First-principles data

- gas-phase abstraction Rh(MeCp)(chd) + O → Rh(cyclo[CH2CHCHCHCHCH])(MeCp) + OH, chd: 1,3-cyclohexadiene: transition-state theory with Eckart tunneling on PBE0-D3(BJ)//ωB97X-D3(BJ) (remark: not checked against measurements; in ωB97M-V at 300 °C it's limited by collisions, so only an upper bound; overstated, as the saddle lies below the reactants; the pair may be trapped as a complex) log10(k$_∞$/cm³ molecule⁻¹ s⁻¹) at 100 °C -9.2, log10(k$_∞$/cm³ molecule⁻¹ s⁻¹) at 200 °C -9.2, log10(k$_∞$/cm³ molecule⁻¹ s⁻¹) at 300 °C -9.2, log10(k$_∞$/cm³ molecule⁻¹ s⁻¹) at 400 °C -9.1
- OH/NH-terminated β-Si$_3$N$_4$(0001) (6.0 OH/nm², 6.0 NH/nm²), etch step (*N)2(*NH)Si(OH) + HF(g) + NH3(g) → (*N)2SiF(OH)···*NH2 + NH3(g) (HF adding across the Si-N back bond (to *NH), with NH3 as the proton's relay), 1.50 nm² surface cell: HSE06-D3(BJ)//r²SCAN+rVV10 with a CCSD(T) cluster correction (remark: r2SCAN+rVV10 missed its lab check on barriers; a higher saddle may lie on the way; a lower path may exist; the saddle covers only a later part of the step; the saddle covers only part of the step; the surface is metastable, as it has a lower form) activation barrier in the backward direction from an intermediate 0.93 eV
- amorphous Ga-Zn oxide (Ga:Zn = 1:1), Zn atom (neighbours O at 1.95, 2.00 and 2.00 Å; H at 1.73 Å; nearest metal Ga at 2.93 Å; 1.73 Å from the defect) at an O vacancy holding one H (charge +1; as H on metal; the missing O was bonded to 1 Ga and 3 Zn; nearest metals Zn at 1.7 Å, Zn at 2.0 Å, Ga at 2.1 Å, Zn at 2.9 Å and Ga at 3.4 Å): DFT (r2SCAN) (remark: such values missed their lab check; a learned potential made the glass) nuclear quadrupole coupling constant C_Q of ⁶⁷Zn 24.6 MHz, EFG asymmetry parameter η 0.45
- amorphous SiO2 on amorphous InGaZnO4, In atom (bonded to 4 O at 2.12 to 2.18 Å and 1 N at 2.14 Å; bonded to the added N; 0.9 Å into the amorphous InGaZnO4 from the interface) at an O vacancy with added NH (charge 0; 1.6 Å into the amorphous InGaZnO4 from the interface) in a stack: r²SCAN ΔSCF on HSE06 geometries (remark: atoms' shifts narrowly missed their lab check; one small model of the interface) In 3d CLS vs. mean BE inside defect-free a-InGaZnO$_4$ 0.76 eV
- GaN (P63mc) with Sn on 2.78% of the N sites (1.2×10²¹ cm⁻³), periodic array of neutral dopants, at the undoped r2SCAN lattice, no spin-orbit coupling: HSE06 on r²SCAN geometries (remark: not checked against measurements) computed bandgap of the undoped material 3.199 eV, computed dopant-induced band-gap change ΔE$_g$ between host-derived band edges 0.179 eV
- conversion of [Pt(OH)$_4$(H$_2$O)$_2$] to [Pt(C$_2$H$_3$O$_2$)(OH)$_3$(H$_2$O)$_2$] in water with uptake of C$_2$H$_4$O$_2$ and release of H$_2$O, ligand, in any protonation state: acetate: ωB97M-V/SMD//B3LYP-D4 with 12 explicit outer waters plus a DLPNO-CCSD(T) correction found without them (remark: not checked against measurements, and ωB97M-V/SMD's mean absolute error on binding constants is 2.5 log units) decadic logarithm of K$_{eq}$ at 25 °C 5.1
- copper in Fm$\bar{3}$m, ordered Zr-for-Cu substitution (1 per 16 Cu sites), neutral Cu$_{15}$Zr cell of space group Fmmm, uniaxial tension along [110], other stress components relaxed: DFT (r2SCAN) relative change in volume ΔV/V$_0$ under 1% tensile strain 0.4 %, relative change in volume ΔV/V$_0$ under 2.5% tensile strain 0.7 %, relative change in volume ΔV/V$_0$ under 3.8% tensile strain 0.9 %, relative change in volume ΔV/V$_0$ under 4.4% tensile strain 1.0 %, relative change in volume ΔV/V$_0$ under 5% tensile strain 1.1 %, relative change in volume ΔV/V$_0$ under 6.2% tensile strain 1.1 %
- gas-phase reaction TiCl$_3$I + HI → TiCl$_2$I$_2$ + HCl: PW6B95-D3(BJ)//ωB97X-D3(BJ) (remark: the same calculation in ωB97M-V missed its lab check on transition metals' reaction enthalpies) reaction enthalpy ΔH$_r$ (298 K) 7.3 kJ mol⁻¹